First-principles data

With DFT-PBEsol, we obtain for the Nb₂CN (11-20) surface (space group No. 187) (4.5 Å film) a DOS near E_F (about ±0.2 eV) of 0.771 states/eV per atom.
Calculations on the MgScCu₂Ga₂ (11-20) surface (space group No. 164) (10.6 Å film) with DFT-HSE06 yield a DOS near E_F (about ±0.2 eV) of 0.394 states/eV per atom.
Calculations on the (001) surface of Ag5Al6 (space group C2/m) (13.3 Å film) with DFT-r2SCAN (remark: doubtful) yield a DOS near E_F (about ±0.2 eV) of 0.379 states/eV per atom.
With r²SCAN+SOC, we obtain for the V₆W₅Mo (001) surface (space group No. 71) (19.3 Å film) a DOS near E_F (about ±0.2 eV) of 0.854 states/eV per atom.
Calculations on a (11-20) film of Mg₂InN (about 8 Å thick (on the ordered crystal's own axes), with Al for the outermost In) with DFT-HSE06 (remark: doubtful) yield a DOS near E_F (about ±0.2 eV) of 0.169 states/eV per atom.
With r²SCAN+SOC, we obtain for the (10-10) surface of ZrPo (space group P63/mmc) (16.3 Å film) a DOS near E_F (about ±0.2 eV) of 0.594 states/eV per atom.
Calculations on a (10-10) film of Ba₂YS₃ (about 14 Å thick (on the ordered crystal's own axes), with Ca for the outermost Ba) with DFT-HSE06 yield a DOS near E_F (about ±0.2 eV) of 0.277 states/eV per atom.
Calculations on the Ti₃RhPt₂ (101) surface (space group No. 123) (10.9 Å film) with HISS yield a DOS near E_F (about ±0.2 eV) of 0.447 states/eV per atom.
With r²SCAN+SOC, we obtain for TiTaNbMo₆ (space group No. 42) a DOS near E_F (about ±0.2 eV) of 0.652 states/eV per atom.
With DFT-PBEsol, we obtain for the MgPt₅Pd₂ (100) surface (space group No. 139) (3.9 Å film) (remark: doubtful) a DOS near E_F (about ±0.2 eV) of 1.327 states/eV per atom.
With DFT-PBEsol, we obtain for Au₇CuAl₂ (space group No. 139) a DOS near E_F (about ±0.2 eV) of 0.301 states/eV per atom.
Calculations on the (11-20) surface of Sc2SbS (space group R3m) (7.4 Å film) with DFT-PBEsol yield a DOS near E_F (about ±0.2 eV) of 0.529 states/eV per atom.
Calculations on the MgRhSi₂ (010) surface (space group No. 63) (17.9 Å film) with v2-sregTM yield a DOS near E_F (about ±0.2 eV) of 0.244 states/eV per atom.
Calculations on the La₅PtZn₄ (110) surface (space group No. 123) (7.8 Å film) with DFT-HSE06 yield a DOS near E_F (about ±0.2 eV) of 0.650 states/eV per atom.
Calculations on the Ca₂AlF₈ (100) surface (space group No. 12) (4.4 Å film) with DFT (LDA) (remark: doubtful: the average over energy may be far from the value at the Fermi level itself, and can even change the other way) yield a DOS near E_F (about ±0.2 eV) of 0.556 states/eV per atom.
With v2-sregTM, we obtain for FeNbGe₂ (space group No. 129) a DOS near E_F (about ±0.2 eV) of 0.475 states/eV per atom, a spin polarization around the Fermi energy of -34.54 % and a largest local spin magnetic moment μ_spin of 2.565 μ_B.
Calculations on the ScPd₂Pb (110) surface (space group No. 225) (9.3 Å film) with DFT (LDA) yield a DOS near E_F (about ±0.2 eV) of 0.622 states/eV per atom.
With DFT-PBEsol, we obtain for a (010) film of Mg₃Ga₂Al (about 7 Å thick ({001} on the underlying tetragonal axes), with Ag for the outermost Mg) a DOS near E_F (about ±0.2 eV) of 0.469 states/eV per atom.
With DFT-PBEsol, we obtain for a (010) film of NbW (about 11 Å thick ({100} on the underlying cubic axes), with Re for the outermost W) a DOS near E_F (about ±0.2 eV) of 0.934 states/eV per atom.
Calculations on a (10-11) film of Mn3Sn2 (about 9 Å thick, with Pb for the outermost Sn) with DFT-r2SCAN (remark: doubtful: the result may owe much to the strain of another method's geometry) yield a DOS near E_F (about ±0.2 eV) of 0.798 states/eV per atom, a spin polarization around the Fermi energy of -15.77 % and a largest local spin magnetic moment μ_spin of 3.034 μ_B.
Calculations on the MgHf₄InN₂ (11-20) surface (space group No. 187) (4.8 Å film) with DFT-PBEsol yield a DOS near E_F (about ±0.2 eV) of 0.690 states/eV per atom.
With HISS, we obtain for SmPtSi (space group No. 109) a DOS near E_F (about ±0.2 eV) of 0.507 states/eV per atom, a spin polarization around the Fermi energy of 12.08 % and a largest local spin magnetic moment μ_spin of 5.111 μ_B.
With r²SCAN+D3(BJ)-ATM, we obtain for Ta₃Nb₅ (space group No. 123) a DOS near E_F (about ±0.2 eV) of 1.365 states/eV per atom.
Calculations on a (11-20) film of Ba₃Au (about 14 Å thick, with Pd for the outermost Au) with DFT-HSE06 yield a DOS near E_F (about ±0.2 eV) of 1.056 states/eV per atom.